gaseous BI (name: boron monoiodide) was studied in binary-encounter-Bethe (BEB) theory on G0W0 levels//ωB97X-D3(BJ) (remark: not checked against measurements), where its electron-impact TICS at 70 eV equals 7.36 Å², its electron-impact TICS at 100 eV equals 6.73 Å², its electron-impact TICS at 200 eV equals 4.88 Å², its electron-impact TICS at 500 eV equals 2.68 Å² and its electron-impact TICS at 1000 eV equals 1.58 Å².
gaseous VO(OEt)3 (name: triethoxooxovanadium) was studied in binary-encounter-Bethe (BEB) theory on Hartree-Fock orbitals with an ωB97M-V threshold (remark: not checked against measurements), where its electron-impact TICS at 70 eV equals 23.3 Å², its electron-impact TICS at 100 eV equals 23.5 Å², its electron-impact TICS at 200 eV equals 19.7 Å², its electron-impact TICS at 500 eV equals 12.0 Å² and its electron-impact TICS at 1000 eV equals 7.42 Å².
Within binary-encounter-Bethe (BEB) theory on G0W0 levels//ωB97X-D3(BJ), gaseous CClI (name: chloroiodomethylene) (remark: not checked against measurements) is found to have an electron-impact TICS at 70 eV of 10.7 Å², an electron-impact TICS at 100 eV of 10.0 Å², an electron-impact TICS at 200 eV of 7.49 Å², an electron-impact TICS at 500 eV of 4.20 Å² and an electron-impact TICS at 1000 eV of 2.50 Å².
Within binary-encounter-Bethe (BEB) theory on G0W0 levels//ωB97X-D3(BJ), gaseous Pd(OAc)2 (name: bis(acetato)palladium) (remark: not checked against measurements) is found to have an electron-impact TICS at 70 eV of 21.3 Å², an electron-impact TICS at 100 eV of 21.5 Å², an electron-impact TICS at 200 eV of 18.2 Å², an electron-impact TICS at 500 eV of 11.2 Å² and an electron-impact TICS at 1000 eV of 6.95 Å².
gaseous PH2(NHtBu) (name: (tert-butylamino)phosphine) was studied in binary-encounter-Bethe (BEB) theory on G0W0 levels//ωB97X-D3(BJ) (remark: not checked against measurements), where its electron-impact TICS at 70 eV equals 18.7 Å², its electron-impact TICS at 100 eV equals 18.0 Å², its electron-impact TICS at 200 eV equals 14.0 Å², its electron-impact TICS at 500 eV equals 8.07 Å² and its electron-impact TICS at 1000 eV equals 4.86 Å².
Within binary-encounter-Bethe (BEB) theory on G0W0 levels//ωB97X-D3(BJ), gaseous SeOF (name: fluorooxoselenium) (remark: not checked against measurements) is found to have an electron-impact TICS at 70 eV of 6.00 Å², an electron-impact TICS at 100 eV of 6.13 Å², an electron-impact TICS at 200 eV of 5.23 Å², an electron-impact TICS at 500 eV of 3.26 Å² and an electron-impact TICS at 1000 eV of 2.02 Å².
Within binary-encounter-Bethe (BEB) theory on G0W0 levels//ωB97X-D3(BJ), gaseous SeH(SiMe3) (name: hydrido(trimethylsilyl)selenium) (remark: not checked against measurements) is found to have an electron-impact TICS at 70 eV of 18.1 Å², an electron-impact TICS at 100 eV of 17.1 Å², an electron-impact TICS at 200 eV of 12.9 Å², an electron-impact TICS at 500 eV of 7.28 Å² and an electron-impact TICS at 1000 eV of 4.34 Å².
gaseous Zr(NHtBu)(OMe)3 (name: (tert-butylamido)trimethoxozirconium) was studied in binary-encounter-Bethe (BEB) theory on Hartree-Fock orbitals with an ωB97M-V threshold (remark: not checked against measurements), where its electron-impact TICS at 70 eV equals 29.3 Å², its electron-impact TICS at 100 eV equals 29.1 Å², its electron-impact TICS at 200 eV equals 23.8 Å², its electron-impact TICS at 500 eV equals 14.3 Å² and its electron-impact TICS at 1000 eV equals 8.71 Å².
Within binary-encounter-Bethe (BEB) theory on G0W0 levels//ωB97X-D3(BJ), gaseous SnMeBr (name: bromo(methyl)tin) (remark: not checked against measurements) is found to have an electron-impact TICS at 70 eV of 12.4 Å², an electron-impact TICS at 100 eV of 11.4 Å², an electron-impact TICS at 200 eV of 8.35 Å², an electron-impact TICS at 500 eV of 4.61 Å² and an electron-impact TICS at 1000 eV of 2.72 Å².
Within binary-encounter-Bethe (BEB) theory on G0W0 levels//ωB97X-D3(BJ), gaseous SiCl(OMe) (name: chloro(methoxo)silicon) (remark: not checked against measurements) is found to have an electron-impact TICS at 70 eV of 11.3 Å², an electron-impact TICS at 100 eV of 10.9 Å², an electron-impact TICS at 200 eV of 8.56 Å², an electron-impact TICS at 500 eV of 4.97 Å² and an electron-impact TICS at 1000 eV of 3.00 Å².
gaseous Sc(OH)(OiPr)2 (name: hydroxodiisopropoxoscandium) was studied in binary-encounter-Bethe (BEB) theory on Hartree-Fock orbitals with an ωB97M-V threshold (remark: not checked against measurements), where its electron-impact TICS at 70 eV equals 23.5 Å², its electron-impact TICS at 100 eV equals 23.5 Å², its electron-impact TICS at 200 eV equals 19.3 Å², its electron-impact TICS at 500 eV equals 11.6 Å² and its electron-impact TICS at 1000 eV equals 7.10 Å².
gaseous GeMe3(CH2tBu) (name: trimethyl(neopentyl)germane) was studied in binary-encounter-Bethe (BEB) theory on G0W0 levels//ωB97X-D3(BJ) (remark: not checked against measurements), where its electron-impact TICS at 70 eV equals 28.5 Å², its electron-impact TICS at 100 eV equals 27.3 Å², its electron-impact TICS at 200 eV equals 21.1 Å², its electron-impact TICS at 500 eV equals 12.2 Å² and its electron-impact TICS at 1000 eV equals 7.30 Å².